{"formula": "LaCu4In", "sg": "F-43m, no. 216", "xc": "mBEEF", "calculated HOMO-LUMO gap [eV]": 0.179}
{"formula": "Ga6Al2NP7", "sg": "Pm", "case": "neutral Al-on-P antisite (site 3 of 7), 32-atom cell", "xc": "DFT (PBEsol)", "calculated HOMO-LUMO gap [eV]": 0.000}
{"formula": "SrBiVO5", "sg": "P-1, no. 2", "case": "neutral vanadium vacancy defect (Va_V), 32-atom supercell", "xc": "r2SCAN meta-GGA", "calculated HOMO-LUMO gap [eV]": 1.168}
{"formula": "ordered Ta0.5Nb0.5P", "sg": "Pc, no. 7", "case": "oxygen atom occupying a phosphorus lattice site (O_P) (next to 1 Nb and 5 Ta), sublattice concentration 1/16", "xc": "HSE06 hybrid DFT", "calculated HOMO-LUMO gap [eV]": 0.000}
{"formula": "Ag2SiSeTe2", "sg": "Cm, no. 8", "xc": "DFT-LDA", "calculated HOMO-LUMO gap [eV]": 0.170}
{"formula": "zinc-blende InAs", "sg": "F-43m", "xc": "vdW-DF-C09", "calculated HOMO-LUMO gap [eV]": 0.000}
{"formula": "Cd2Zn2Se3Te", "sg": "Pm, no. 6", "case": "phosphorus atom occupying a selenium lattice site (P_Se) (site 5 of 6), sublattice concentration 1/12", "xc": "HSE06 hybrid DFT", "calculated HOMO-LUMO gap [eV]": 0.000}
{"formula": "Al2NP", "sg": "Pmn21, no. 31", "case": "neutral nitrogen vacancy defect (v_N), 32-atom supercell", "xc": "DFT (PBEsol)", "remark": "doubtful: the moment doesn't fit the electron count, so bands are partly filled on this k-mesh", "calculated HOMO-LUMO gap [eV]": 0.000}
{"formula": "GeSb4Se4", "sg": "P-3m1, no. 164", "case": "aluminum atom occupying a germanium lattice site (Al_Ge), 14.3% Al-doped", "xc": "r2SCAN+rVV10", "calculated HOMO-LUMO gap [eV]": 0.000}
{"formula": "TiMo4S8Se2", "case": "neutral sulfur vacancy defect (v_S) (site 2 of 8) in a sheet, 30-atom supercell", "xc": "HSE06 hybrid DFT", "calculated HOMO-LUMO gap [eV]": 0.235}
{"formula": "KHClI", "sg": "Pm, no. 6", "case": "neutral chlorine vacancy defect (v_Cl), 32-atom supercell", "xc": "DFT (PBEsol)", "calculated HOMO-LUMO gap [eV]": 1.371}
{"formula": "Ta2Cr2O11", "sg": "R-3m, no. 166", "case": "hydrogen atom occupying an oxygen lattice site (H_O) (site 3 of 3), sublattice concentration 1/22", "xc": "DSH", "calculated HOMO-LUMO gap [eV]": 3.334, "net spin magnetisation per cell [μB]": 1}
{"formula": "Pb3SnS4", "sg": "Pmm2, no. 25", "case": "neutral lead-on-sulfur antisite (Pb_S) (site 2 of 3), 32-atom supercell", "xc": "r2SCAN meta-GGA", "calculated HOMO-LUMO gap [eV]": 0.000}
{"formula": "trigonal selenium", "sg": "P3121, no. 152", "case": "copper on a lattice site (Cu_Se), 11.1% Cu-doped", "xc": "HSE06 hybrid DFT", "calculated HOMO-LUMO gap [eV]": 0.000}
{"formula": "Y5Sc3As8", "sg": "R-3m", "case": "neutral As vacancy (next to 3 Sc and 3 Y), 32-atom cell", "xc": "PBEsol0", "remark": "doubtful", "calculated HOMO-LUMO gap [eV]": 0.000, "net spin magnetisation per cell [μB]": 0.000, "highest spin moment of any atom [μB]": 0.000}
{"formula": "Rb2ThPbS4", "sg": "P2/m, no. 10", "case": "neutral sulfur vacancy defect (v_S) (next to 2 Pb, 3 Rb and 1 Th), 32-atom supercell", "xc": "DD-r2SCANH", "calculated HOMO-LUMO gap [eV]": 1.582}